DFT results

LDA run on NbVW2S4Se4 [P-6m2] finished: net magnetization = 0.0 μB/atom
GGA-PBE run on L10 MnGa, +1.5% biaxial (001) strain at constant perpendicular cell length finished: net magnetization = 1.3 μB/atom
GGA-PBE run on Mn2 O1 S1 [P21/m], -2.4% biaxial (100) strain at constant perpendicular cell length finished: net magnetization = 0.0 μB/atom
r²SCAN run on La2NiO4 [Fmmm], +6.75% shear strain between [001] and [110] finished: net magnetization = 0.0 μB/atom
GGA-PBEsol run on B27 FeB, in the ferromagnetic phase finished: net magnetization = 0.6 μB/atom; vs lab value: FeB (FeB type, Pnma): saturation moment per atom = 0.56 μB (bulk magnetic measurements)
r²SCAN run on Fe1 K1 O4 V1 [Cmcm] finished: net magnetization = 0.0 μB/atom
rVV10 run on Au2 Cl6 Re1 [R-3] (remark: not the ground state) finished: net magnetization = 0.3 μB/atom
PBE+D3(BJ) run on Mo1 S2 Se2 V1 [P3m1], under biaxial strain of -1.5% in the (0001) plane finished: net magnetization = 0.1 μB/atom
WC run on Co3 Ni1 [P-6m2] finished: net magnetization = 1.4 μB/atom
PBE+U run on K2Li4Mn2O5 [P21/c] finished: net magnetization = 0.0 μB/atom
vdW-DF2 run on Co4 Fe3 Pd4 Pt1 [Pmm2], under biaxial strain of -0.75% in the (010) plane finished: net magnetization = 1.4 μB/atom
PBE+U run on Gd1 Ni9 Sn2 [P4/mbm] finished: net magnetization = 0.6 μB/atom